We ran LAK + Boltzmann transport on Al-terminated θ-CuAl2(110) with 4.3 Cl atoms per nm², deposited at random and annealed (mean of 2 samples, cut with its top layer 1.35 Å above the next (Al) layer, termination variant 1, 163 Å² surface cell) (remark: the same calculation in r2SCAN missed its lab check on pure metals) and found that its diffuseness 1 - p of electron scattering (share of drift momentum lost, 0 if specular) is 0.696, its added resistivity times thickness per surface of a thick film (averaged over current directions) is 9.35 μΩ cm nm, its added resistivity times thickness per surface of a thick film (current along [001]) is 8.83 μΩ cm nm and its added resistivity times thickness per surface of a thick film (current along [1-10]) is 9.88 μΩ cm nm. We ran LAK + Boltzmann transport on single O atom adsorbed on the bcc W(100) surface in each periodic cell (A = 161 Å² per surface cell) (remark: the same calculation in r2SCAN missed its lab check; the bare face reconstructs in this cell) and found that its diffuseness 1 - p of electron scattering (share of drift momentum lost, 0 if specular) is 0.513, its added resistivity times thickness per surface of a thick film is 11.76 μΩ cm nm, its diffuse-scattering cross-section per defect is 24.3 Å² and its rise in resistivity times thickness over the clean surface's, scaled to one defect per nm² is 5.57 μΩ cm nm. When the (110) surface of fluorite CoSi2 with one C adatom per cell (A = 120 Å² per surface cell) is calculated with LAK + Boltzmann transport (remark: the same calculation in r2SCAN missed its lab check on pure metals; the bare face reconstructs in this cell), the diffuseness 1 - p of electron scattering (share of drift momentum lost, 0 if specular) is 0.752, the added resistivity times thickness per surface of a thick film (averaged over current directions) is 13.21 μΩ cm nm, the added resistivity times thickness per surface of a thick film (current along [1-10]) is 13.12 μΩ cm nm, the added resistivity times thickness per surface of a thick film (current along [001]) is 13.33 μΩ cm nm, the diffuse-scattering cross-section per defect is 54.6 Å² and the rise in resistivity times thickness over the clean surface's, scaled to one defect per nm² is 9.60 μΩ cm nm. We ran PBEsol + Boltzmann transport on hexagonal close-packed Ru(11-20) with one Si adsorbate per cell (A = 80 Å² per surface cell) (remark: the same calculation in r2SCAN missed its lab check) and found that its diffuseness 1 - p of electron scattering (share of drift momentum lost, 0 if specular) is 0.740, its added resistivity times thickness per surface of a thick film (averaged over current directions) is 5.73 μΩ cm nm, its added resistivity times thickness per surface of a thick film (current along [0001]) is 2.92 μΩ cm nm, its added resistivity times thickness per surface of a thick film (current along [1-100]) is 8.54 μΩ cm nm, its diffuse-scattering cross-section per defect is 9.9 Å² and its rise in resistivity times thickness over the clean surface's, scaled to one defect per nm² is 0.76 μΩ cm nm. When bcc Mo(110) after random deposition of 8.0 N atoms/nm² and subsequent annealing (2 structures sampled and averaged, surface repeat unit of 112 Å²) is calculated with r2SCAN + Boltzmann transport (remark: this method missed its lab check), the diffuseness 1 - p of electron scattering (share of drift momentum lost, 0 if specular) is 0.711, the added resistivity times thickness per surface of a thick film (averaged over current directions) is 7.49 μΩ cm nm, the added resistivity times thickness per surface of a thick film (current along [001]) is 8.86 μΩ cm nm and the added resistivity times thickness per surface of a thick film (current along [1-10]) is 6.12 μΩ cm nm. We ran PBEsol + Boltzmann transport on Al-terminated CsCl-type RuAl(100) with 7.7 O atoms per nm², deposited at random and annealed (2 structures sampled and averaged, surface repeat unit of 142 Å²) (remark: the same calculation in r2SCAN missed its lab check on pure metals; a wider cell would probably scatter more) and found that its diffuseness 1 - p of electron scattering (share of drift momentum lost, 0 if specular) is 0.541 and its added resistivity times thickness per surface of a thick film is 4.58 μΩ cm nm. We ran r2SCAN + Boltzmann transport on CsCl-type NiAl(110) with one adsorbed S atom per cell (93 Å² surface cell) (remark: this method missed its lab check on pure metals) and found that its diffuseness 1 - p of electron scattering (share of drift momentum lost, 0 if specular) is 0.537, its added resistivity times thickness per surface of a thick film (averaged over current directions) is 7.43 μΩ cm nm, its added resistivity times thickness per surface of a thick film (current along [001]) is 6.16 μΩ cm nm, its added resistivity times thickness per surface of a thick film (current along [1-10]) is 8.69 μΩ cm nm, its diffuse-scattering cross-section per defect is 30.8 Å² and its rise in resistivity times thickness over the clean surface's, scaled to one defect per nm² is 4.27 μΩ cm nm. We ran LAK + Boltzmann transport on CsCl-type IrAl(110) roughened by 0.5 monolayer of its own atoms on random lattice sites (mean of 2 samples, 101 Å² surface cell) (remark: the same calculation in r2SCAN missed its lab check on pure metals; a wider cell would probably scatter more) and found that its diffuseness 1 - p of electron scattering (share of drift momentum lost, 0 if specular) is 0.438, its added resistivity times thickness per surface of a thick film (averaged over current directions) is 21.36 μΩ cm nm, its added resistivity times thickness per surface of a thick film (current along [001]) is 17.18 μΩ cm nm and its added resistivity times thickness per surface of a thick film (current along [1-10]) is 25.68 μΩ cm nm. We ran LAK + Boltzmann transport on P21/m AuAl(010) roughened by 0.5 monolayer of its own atoms on random lattice sites (mean of 2 samples, 160 Å² surface cell, cell with β = 92°) (remark: the same calculation in r2SCAN missed its lab check on pure metals; a wider cell would probably scatter more) and found that its diffuseness 1 - p of electron scattering (share of drift momentum lost, 0 if specular) is 0.728, its added resistivity times thickness per surface of a thick film (averaged over current directions) is 14.85 μΩ cm nm, its added resistivity times thickness per surface of a thick film (current along [100]) is 19.22 μΩ cm nm and its added resistivity times thickness per surface of a thick film (current perpendicular to [100]) is 10.46 μΩ cm nm. We ran LAK + Boltzmann transport on CsCl-type RhAl(110) with one Al adatom per surface cell (A = 100 Å² per surface cell) (remark: the same calculation in r2SCAN missed its lab check on pure metals; a wider cell would probably scatter more) and found that its diffuseness 1 - p of electron scattering (share of drift momentum lost, 0 if specular) is 0.225, its added resistivity times thickness per surface of a thick film (averaged over current directions) is 6.60 μΩ cm nm, its added resistivity times thickness per surface of a thick film (current along [001]) is 7.42 μΩ cm nm, its added resistivity times thickness per surface of a thick film (current along [1-10]) is 5.89 μΩ cm nm, its diffuse-scattering cross-section per defect is 12.6 Å² and its rise in resistivity times thickness over the clean surface's, scaled to one defect per nm² is 3.70 μΩ cm nm. We ran PBEsol + Boltzmann transport on fcc Ir(110) with one adsorbed O atom per cell (125 Å² surface cell) (remark: the same calculation in r2SCAN missed its lab check) and found that its diffuseness 1 - p of electron scattering (share of drift momentum lost, 0 if specular) is 0.581, its added resistivity times thickness per surface of a thick film (averaged over current directions) is 4.03 μΩ cm nm, its added resistivity times thickness per surface of a thick film (current along [1-10]) is 3.20 μΩ cm nm, its added resistivity times thickness per surface of a thick film (current along [001]) is 4.87 μΩ cm nm, its diffuse-scattering cross-section per defect is 11.6 Å² and its rise in resistivity times thickness over the clean surface's, scaled to one defect per nm² is 0.80 μΩ cm nm. We ran r2SCAN + Boltzmann transport on fcc Cu(111) roughened by a half-monolayer strip of its own atoms between two straight steps (step-to-step spacing L ≈ 13.1 Å, 66 Å² periodic surface cell) (remark: this method missed its lab check) and found that its diffuseness 1 - p of electron scattering (share of drift momentum lost, 0 if specular) is 0.348, its added resistivity times thickness per surface of a thick film (averaged over current directions) is 4.05 μΩ cm nm, its added resistivity times thickness per surface of a thick film (current along [10-1], parallel to the steps) is 2.57 μΩ cm nm and its added resistivity times thickness per surface of a thick film (current along [1-21], across the steps) is 5.53 μΩ cm nm. We ran PBEsol + Boltzmann transport on MnP-type RhSi(010) roughened by a half-monolayer strip of its own atoms between two straight steps (step-to-step spacing L ≈ 12.8 Å, 142 Å² periodic surface cell) (remark: the same calculation in r2SCAN missed its lab check on pure metals) and found that its diffuseness 1 - p of electron scattering (share of drift momentum lost, 0 if specular) is 0.854, its added resistivity times thickness per surface of a thick film (averaged over current directions) is 163.71 μΩ cm nm, its added resistivity times thickness per surface of a thick film (current along [100], parallel to the steps) is 277.17 μΩ cm nm and its added resistivity times thickness per surface of a thick film (current along [001], across the steps) is 49.78 μΩ cm nm. When fcc iridium (111) surface beneath a thin melt-quenched layer of TaN (layer loading 45 atoms per square nanometre, mean of 2 model structures, 102 Å² cell in plane) is calculated with r2SCAN + Boltzmann transport (remark: this method missed its lab check; a learned potential made the layer), the diffuseness 1 - p of electron scattering (share of drift momentum lost, 0 if specular) is 0.749 and the added resistivity times thickness per surface of a thick film is 4.39 μΩ cm nm. When Pnma Rh2Si(010) with a flat, clean surface (A = 80 Å² per surface cell) is calculated with PBEsol + Boltzmann transport (remark: the same calculation in r2SCAN missed its lab check on pure metals), the diffuseness 1 - p of electron scattering (share of drift momentum lost, 0 if specular) is 0.434, the added resistivity times thickness per surface of a thick film (averaged over current directions) is 9.86 μΩ cm nm, the added resistivity times thickness per surface of a thick film (current along [100]) is 13.89 μΩ cm nm, the added resistivity times thickness per surface of a thick film (current along [001]) is 5.85 μΩ cm nm, the diffuseness 1 - p of electron scattering (share of drift momentum lost, 0 if specular) (before relaxation) is 0.467 and the added resistivity times thickness per surface of a thick film (if it were fully diffuse) is 22.71 μΩ cm nm.